Computed values

DFT (PBEsol) run on ordered AlAs0.8Sb0.2 (Cm), neutral vacancy on the Sb sublattice (V_Sb), 50-atom cell, from the pure elements finished: E_f = 2.77 eV
DFT-LDA run on BiGaO3 (Pmc21), neutral O vacancy (site 1 of 3), 30-atom cell, from the pure elements (remark: doubtful: it includes the strain energy of another functional's geometry) finished: E_f = 4.89 eV
r2SCAN meta-GGA run on ScAgPtO4 (Imma), neutral vacancy on the O sublattice (V_O) (next to 1 Ag, 2 Pt and 1 Sc), 28-atom cell, from the pure elements finished: E_f = 2.43 eV
r2SCAN meta-GGA run on Mg9InSn2 (P4/mmm), neutral Sn interstitial (Sn_i), 24-atom cell, from the pure elements (remark: doubtful) finished: E_f = 2.27 eV
N12 run on In3SeF7, neutral vacancy on the F sublattice (V_F) (site 1 of 3) in a sheet, 33-atom cell, from the pure elements (remark: doubtful: it includes the strain energy of another functional's geometry) finished: E_f = 4.49 eV
DFT (PBEsol) run on GaAl5P6 (R3), neutral vacancy on the Ga sublattice (V_Ga), 48-atom cell, from the pure elements finished: E_f = 4.76 eV
PBEsol+D3 run on ordered Mg0.5Hg0.25Zn0.25S (P3m1), neutral interstitial F atom (F_i), 32-atom cell, from the pure elements (remark: doubtful: it includes the strain energy of another functional's geometry) finished: E_f = -2.16 eV
r2SCAN meta-GGA run on Sr2Cu4AsSb3 (P-4m2), neutral As-on-Sb antisite (4-fold site), 30-atom cell, from the pure elements finished: E_f = -0.28 eV